- Mg3RhCu2 in P-3m1, #164: r²SCAN unscreened plasma frequency 6.76 eV, root mean square (RMS) electron velocity on the Fermi surface 8.36 ×10⁵ m/s, resistivity–mean free path product (ρλ) 9.18 ×10⁻¹⁶ Ω m², lowest Drude plasma frequency 6.75 eV, maximum plasma frequency 6.79 eV, product of bulk resistivity and mean free path (ρ_0λ) along the optimal axis 9.17 ×10⁻¹⁶ Ω m²
- SrSnBi in Cm: r²SCAN+rVV10 unscreened plasma frequency 2.30 eV, root mean square (RMS) electron velocity on the Fermi surface 5.39 ×10⁵ m/s, resistivity–mean free path product (ρλ) 55.5 ×10⁻¹⁶ Ω m², lowest Drude plasma frequency 1.22 eV, maximum plasma frequency 3.22 eV, product of bulk resistivity and mean free path (ρ_0λ) along the optimal axis 31.9 ×10⁻¹⁶ Ω m²
- CsCl-type ThBi: r²SCAN+rVV10 unscreened plasma frequency 3.45 eV, root mean square (RMS) electron velocity on the Fermi surface 5.03 ×10⁵ m/s, resistivity–mean free path product (ρλ) 22.2 ×10⁻¹⁶ Ω m², spin polarization of the current 23 %
- Pd6S in P-31c, #163: r²SCAN unscreened plasma frequency 3.36 eV, root mean square (RMS) electron velocity on the Fermi surface 3.43 ×10⁵ m/s, resistivity–mean free path product (ρλ) 16.1 ×10⁻¹⁶ Ω m², lowest Drude plasma frequency 3.01 eV, maximum plasma frequency 3.53 eV, product of bulk resistivity and mean free path (ρ_0λ) along the optimal axis 15.6 ×10⁻¹⁶ Ω m²
- La2RuPd in Amm2, #38: r²SCAN unscreened plasma frequency 2.92 eV, root mean square (RMS) electron velocity on the Fermi surface 4.30 ×10⁵ m/s, resistivity–mean free path product (ρλ) 25.8 ×10⁻¹⁶ Ω m², lowest Drude plasma frequency 2.57 eV, maximum plasma frequency 3.38 eV, product of bulk resistivity and mean free path (ρ_0λ) along the optimal axis 18.8 ×10⁻¹⁶ Ω m²
- CaLaPt8Ga2 in P6/mmm: r²SCAN unscreened plasma frequency 3.75 eV, root mean square (RMS) electron velocity on the Fermi surface 4.79 ×10⁵ m/s, resistivity–mean free path product (ρλ) 18.0 ×10⁻¹⁶ Ω m², lowest Drude plasma frequency 3.38 eV, maximum plasma frequency 4.41 eV, product of bulk resistivity and mean free path (ρ_0λ) along the optimal axis 14.1 ×10⁻¹⁶ Ω m²
- YMgPd2 in P4/mmm, #123: r²SCAN unscreened plasma frequency 5.91 eV, root mean square (RMS) electron velocity on the Fermi surface 8.61 ×10⁵ m/s, resistivity–mean free path product (ρλ) 12.3 ×10⁻¹⁶ Ω m², lowest Drude plasma frequency 5.63 eV, maximum plasma frequency 6.45 eV, product of bulk resistivity and mean free path (ρ_0λ) along the optimal axis 10.0 ×10⁻¹⁶ Ω m²
- La5Cu4AuAl15 in I4mm: r²SCAN unscreened plasma frequency 4.03 eV, root mean square (RMS) electron velocity on the Fermi surface 6.80 ×10⁵ m/s, resistivity–mean free path product (ρλ) 22.4 ×10⁻¹⁶ Ω m², lowest Drude plasma frequency 3.41 eV, maximum plasma frequency 4.30 eV, product of bulk resistivity and mean free path (ρ_0λ) along the optimal axis 19.8 ×10⁻¹⁶ Ω m²
- Sr2Pt4Zn3In in P-4m2, #115: r²SCAN unscreened plasma frequency 4.24 eV, root mean square (RMS) electron velocity on the Fermi surface 6.57 ×10⁵ m/s, resistivity–mean free path product (ρλ) 19.0 ×10⁻¹⁶ Ω m², lowest Drude plasma frequency 3.56 eV, maximum plasma frequency 4.54 eV, product of bulk resistivity and mean free path (ρ_0λ) along the optimal axis 16.6 ×10⁻¹⁶ Ω m²
- Hf2IrPt in Cmcm, #63: r²SCAN unscreened plasma frequency 3.92 eV, root mean square (RMS) electron velocity on the Fermi surface 4.68 ×10⁵ m/s, resistivity–mean free path product (ρλ) 16.5 ×10⁻¹⁶ Ω m², lowest Drude plasma frequency 1.86 eV, maximum plasma frequency 5.76 eV, product of bulk resistivity and mean free path (ρ_0λ) along the optimal axis 7.87 ×10⁻¹⁶ Ω m²
- TaNi9Sb2 in P4/mmm, #123: r²SCAN unscreened plasma frequency 2.33 eV, root mean square (RMS) electron velocity on the Fermi surface 2.55 ×10⁵ m/s, resistivity–mean free path product (ρλ) 26.4 ×10⁻¹⁶ Ω m², lowest Drude plasma frequency 1.34 eV, maximum plasma frequency 2.69 eV, product of bulk resistivity and mean free path (ρ_0λ) along the optimal axis 19.9 ×10⁻¹⁶ Ω m²
- RhPt3B2 in Pm, #6: r²SCAN unscreened plasma frequency 5.23 eV, root mean square (RMS) electron velocity on the Fermi surface 6.64 ×10⁵ m/s, resistivity–mean free path product (ρλ) 12.7 ×10⁻¹⁶ Ω m², lowest Drude plasma frequency 4.18 eV, maximum plasma frequency 6.07 eV, product of bulk resistivity and mean free path (ρ_0λ) along the optimal axis 9.74 ×10⁻¹⁶ Ω m²
- MgAg5Au5 in P-1: r²SCAN unscreened plasma frequency 6.06 eV, root mean square (RMS) electron velocity on the Fermi surface 10.4 ×10⁵ m/s, resistivity–mean free path product (ρλ) 14.8 ×10⁻¹⁶ Ω m², lowest Drude plasma frequency 5.39 eV, maximum plasma frequency 6.69 eV, product of bulk resistivity and mean free path (ρ_0λ) along the optimal axis 12.4 ×10⁻¹⁶ Ω m²
- AuInGa4 in C2/m: r²SCAN unscreened plasma frequency 6.79 eV, root mean square (RMS) electron velocity on the Fermi surface 9.71 ×10⁵ m/s, resistivity–mean free path product (ρλ) 11.1 ×10⁻¹⁶ Ω m², lowest Drude plasma frequency 5.46 eV, maximum plasma frequency 7.74 eV, product of bulk resistivity and mean free path (ρ_0λ) along the optimal axis 8.94 ×10⁻¹⁶ Ω m²
- NbCo6Al5 in Cmmm, #65: r²SCAN unscreened plasma frequency 3.72 eV, root mean square (RMS) electron velocity on the Fermi surface 4.31 ×10⁵ m/s, resistivity–mean free path product (ρλ) 16.9 ×10⁻¹⁶ Ω m², lowest Drude plasma frequency 1.53 eV, maximum plasma frequency 4.55 eV, product of bulk resistivity and mean free path (ρ_0λ) along the optimal axis 11.8 ×10⁻¹⁶ Ω m²
- Hf3VIn2C2 in P3m1, #156: r²SCAN unscreened plasma frequency 2.92 eV, root mean square (RMS) electron velocity on the Fermi surface 3.79 ×10⁵ m/s, resistivity–mean free path product (ρλ) 28.8 ×10⁻¹⁶ Ω m², lowest Drude plasma frequency 1.24 eV, maximum plasma frequency 3.46 eV, product of bulk resistivity and mean free path (ρ_0λ) along the optimal axis 21.1 ×10⁻¹⁶ Ω m²